Relaxed structures from a DFT study of a free-standing (112) film of 8 cation layers cut from tetragonal (P42/nmc) Hf0.5Zr0.5O2; indexed on a 3.6 × 3.6 × 5.2 Å cell, Hf and Zr in alternate planes, with 2 H2O taken up on each face per 37 Å² cell

They can include metastable forms, forms that only their symmetry keeps from distorting, and reference structures, such as a clean host or a free molecule. Many lattices were held, and may come from another functional. Learned potentials proposed many of the starting structures, and made any amorphous part.

A film (8 H, 8 Hf, 36 O and 8 Zr atoms), relaxed in r2SCAN+rVV10:
60
Lattice="5.0625 0 0 0 7.2434 0 0 0 31.8" pbc="T T F"
H 2.393 0.479 7.004
H 1.984 5.208 7.625
O 2.462 7.234 7.825
O 1.773 4.326 7.972
H 0.579 2.219 8.625
H 4.875 4.906 8.649
O 1.127 2.131 9.414
O 4.314 4.924 9.439
Zr 2.534 0.432 9.771
O 3.62 2.245 9.77
Hf 2.465 3.925 9.794
O 1.798 5.857 10.34
O 4.326 0.103 10.747
Hf 4.954 2.099 11.319
Zr 5.049 5.587 11.43
O 1.215 3.706 11.537
O 1.68 0.983 11.661
O 3.755 3.955 11.69
O 4.211 1.565 13.117
O 1.199 5.89 13.111
O 3.729 6.072 13.244
Zr 2.467 4.192 13.342
Hf 2.436 0.468 13.487
O 1.72 2.407 13.987
O 4.258 3.914 14.476
Hf 4.971 5.858 14.949
Zr 4.979 2.114 15.099
O 1.176 0.261 15.192
O 3.702 0.428 15.326
O 1.717 4.776 15.301
O 1.195 2.4 16.767
O 4.273 5.367 16.78
O 3.728 2.581 16.913
Zr 2.447 0.723 17.02
Hf 2.474 4.246 17.086
O 1.762 6.169 17.643
O 4.235 0.466 18.109
Hf 4.973 2.378 18.641
Zr 5.034 5.927 18.743
O 1.241 4.002 18.751
O 3.795 4.221 18.921
O 1.546 1.132 19.019
O 3.931 2.114 20.43
O 3.655 6.382 20.38
Zr 2.573 4.307 20.556
O 1.156 5.887 20.679
Hf 2.359 0.768 20.867
O 1.458 2.803 21.223
O 3.999 4.315 22.042
Hf 4.798 6.266 22.216
O 0.968 0.632 22.316
Zr 4.822 2.334 22.509
O 3.57 0.586 22.57
O 0.975 3.044 23.982
O 0.394 5.638 24.026
H 2.402 2.768 24.128
O 3.431 2.639 24.24
H 0.849 4.008 24.155
H 0.878 6.258 24.577
H 3.751 3.357 24.796

A film (8 H, 8 Hf, 36 O and 8 Zr atoms), relaxed in r2SCAN+rVV10:
60
Lattice="5.0625 0 0 0 7.2434 0 0 0 31.8" pbc="T T F"
H 2.815 1.043 6.997
H 2.032 4.719 7.095
O 2.914 0.31 7.609
O 1.914 3.96 7.671
H 0.572 2.072 8.422
H 4.412 5.557 8.446
O 1.04 1.94 9.254
O 3.894 5.495 9.255
Zr 2.509 0.345 9.555
Hf 2.417 3.976 9.593
O 3.543 2.285 9.739
O 1.41 5.885 9.815
O 3.844 0.158 11.11
Hf 4.914 2.146 11.219
O 1.142 3.737 11.195
Zr 0.023 5.767 11.326
O 1.303 0.678 11.469
O 3.691 4.22 11.456
O 3.842 2.031 12.945
O 1.323 5.719 12.917
Hf 2.498 0.427 13.152
Zr 2.519 4.043 13.172
O 3.831 6.062 13.325
O 1.371 2.367 13.442
O 1.245 0.241 14.783
O 3.81 3.92 14.777
Zr 5.048 2.272 14.938
Hf 5.013 5.889 14.992
O 3.768 0.646 15.137
O 1.27 4.311 15.126
O 1.201 2.151 16.613
O 3.753 5.742 16.613
Zr 2.468 0.512 16.743
Hf 2.457 4.14 16.814
O 1.209 6.132 16.942
O 3.717 2.508 16.976
O 1.082 4.045 18.317
O 3.666 0.358 18.425
Hf 5.002 2.386 18.571
Zr 5.017 5.961 18.597
O 1.123 0.698 18.731
O 3.689 4.332 18.804
O 1.341 5.885 20.217
Hf 2.464 0.581 20.273
O 3.956 2.095 20.391
O 1.428 2.546 20.414
Zr 2.638 4.253 20.621
O 3.867 6.316 20.671
O 4.067 4.138 21.996
O 1.443 0.516 22.057
Zr 0.203 2.485 22.082
Hf 0.207 6.024 22.171
O 1.423 4.324 22.293
O 4.165 0.762 22.881
H 3.199 0.728 22.977
O 0.07 5.623 24.174
O 0.259 3.026 24.283
H 0.182 4.045 24.357
H 4.561 6.167 24.72
H 4.615 2.631 24.803

A film (8 H, 8 Hf, 36 O and 8 Zr atoms), relaxed in r2SCAN+rVV10:
60
Lattice="5.0625 0 0 0 7.2434 0 0 0 32.1" pbc="T T F"
H 2.354 0.437 7.015
H 1.935 5.167 7.633
O 2.416 7.193 7.837
O 1.724 4.287 7.981
H 0.525 2.183 8.635
H 4.818 4.874 8.659
O 1.072 2.094 9.424
O 4.262 4.884 9.452
Zr 2.48 0.395 9.783
O 3.565 2.207 9.778
Hf 2.41 3.888 9.806
O 1.743 5.82 10.353
O 4.273 0.066 10.756
Hf 4.9 2.064 11.325
Zr 4.993 5.549 11.443
O 1.159 3.67 11.551
O 1.626 0.948 11.672
O 3.697 3.917 11.697
O 4.159 1.522 13.122
O 1.146 5.856 13.125
O 3.678 6.035 13.254
Zr 2.413 4.158 13.355
Hf 2.382 0.426 13.496
O 1.676 2.367 14.001
O 4.227 3.878 14.453
Hf 4.921 5.813 14.965
Zr 4.917 2.08 15.089
O 1.12 0.232 15.204
O 3.651 0.38 15.334
O 1.679 4.743 15.319
O 1.119 2.398 16.767
O 4.211 5.278 16.782
O 3.652 2.546 16.895
Zr 2.386 0.699 17.01
Hf 2.391 4.208 17.135
O 1.696 6.144 17.646
O 4.209 0.41 18.097
Hf 4.913 2.35 18.605
Zr 4.946 5.863 18.744
O 1.148 3.985 18.846
O 1.629 1.255 18.979
O 3.679 4.164 18.976
O 4.159 1.827 20.429
O 1.166 6.103 20.405
O 3.691 6.349 20.549
Zr 2.463 4.47 20.657
Hf 2.371 0.713 20.776
O 1.743 2.711 21.344
O 4.276 4.198 21.747
O 1.036 0.568 22.324
Zr 5.015 2.381 22.319
Hf 4.943 6.13 22.294
O 1.731 5.134 22.649
O 3.605 0.681 22.678
H 2.285 5.139 23.444
H 3.057 0.591 23.466
O 4.261 5.729 24.12
O 4.957 2.823 24.265
H 4.473 4.849 24.469
H 4.892 2.333 25.085

A film (8 H, 8 Hf, 36 O and 8 Zr atoms), relaxed in r2SCAN+rVV10:
60
Lattice="5.0625 0 0 0 7.2434 0 0 0 31.8" pbc="T T F"
H 2.85 0.98 6.992
H 2.073 4.772 7.15
O 2.938 0.274 7.636
O 1.934 3.997 7.703
H 0.646 2.091 8.452
H 4.512 5.489 8.465
O 1.122 1.971 9.282
O 4 5.425 9.279
Zr 2.58 0.362 9.59
Hf 2.478 3.966 9.614
O 3.624 2.29 9.745
O 1.513 5.887 9.878
O 3.979 0.164 11.07
Hf 4.976 2.142 11.244
O 1.225 3.731 11.247
Zr 0.084 5.748 11.344
O 1.421 0.719 11.506
O 3.769 4.195 11.492
O 3.925 2.003 12.977
O 1.36 5.73 12.968
Hf 2.541 0.449 13.228
Zr 2.566 4.047 13.186
O 3.878 6.078 13.324
O 1.455 2.37 13.523
O 3.868 3.932 14.775
O 1.303 0.24 14.86
Zr 0.04 2.268 15.01
Hf 0.003 5.906 14.976
O 3.823 0.64 15.168
O 1.323 4.334 15.174
O 3.891 5.73 16.646
O 1.311 2.156 16.658
Zr 2.587 0.533 16.848
Hf 2.569 4.149 16.794
O 3.863 2.562 16.952
O 1.39 6.105 17.067
O 4.041 0.464 18.291
O 1.394 3.957 18.469
Hf 0.031 2.349 18.622
Zr 0.051 6.009 18.623
O 3.939 4.299 18.793
O 1.406 0.758 18.87
O 3.745 2.234 20.257
Zr 2.594 4.216 20.341
O 3.627 6.231 20.435
O 1.089 5.729 20.454
Hf 2.415 0.664 20.68
O 1.223 2.673 20.744
O 1.011 0.501 22.069
O 3.676 4.192 22.094
Hf 4.854 6.118 22.116
Zr 4.871 2.377 22.244
O 3.641 0.7 22.354
O 0.936 4.473 22.939
H 1.896 4.473 23.073
O 5.003 1.997 24.263
O 4.766 6.607 24.3
H 4.855 0.371 24.409
H 0.539 2.512 24.808
H 0.41 6.181 24.797
